formula & symmetry & method & result \\
\hline
S1 Se2 & P2$_{1}$, monoclinic & r2SCAN+rVV10 & mean phonon frequency (Se) 131 cm-1; mean phonon frequency (S) 230 cm-1 \\
Mn3 Sn2 & Pnma, orthorhombic & r²SCAN & mean phonon frequency (Mn) 171 cm-1; mean phonon frequency (Sn) 114 cm-1 \\
B3AsO6 & C2 & r²SCAN & mean phonon frequency (B) 889 cm-1; mean phonon frequency (As) 216 cm-1; mean phonon frequency (O) 558 cm-1 \\
Au1 Ba1 F1 S1 & Cmme, orthorhombic & r²SCAN & mean phonon frequency (Ba) 96 cm-1; mean phonon frequency (Au) 73 cm-1; mean phonon frequency (S) 236 cm-1; mean phonon frequency (F) 222 cm-1 \\
Ga2 Se4 Sr1 & Cccm, orthorhombic & r2SCAN+rVV10 & mean phonon frequency (Sr) 99 cm-1; mean phonon frequency (Ga) 179 cm-1; mean phonon frequency (Se) 144 cm-1 \\
H1 O2 Tb1 & P2$_{1}$/m, monoclinic & r²SCAN & mean phonon frequency (Tb) 147 cm-1; mean phonon frequency (O) 400 cm-1; mean phonon frequency (H) 1575 cm-1 \\
Ba1 O6 Sn1 Te1 & P312, trigonal & r²SCAN & mean phonon frequency (Ba) 93 cm-1; mean phonon frequency (Sn) 211 cm-1; mean phonon frequency (Te) 255 cm-1; mean phonon frequency (O) 453 cm-1 \\
S3 Sb8 Se9 & P-1, triclinic & r2SCAN+rVV10 & mean phonon frequency (Sb) 101 cm-1; mean phonon frequency (Se) 129 cm-1; mean phonon frequency (S) 205 cm-1 \\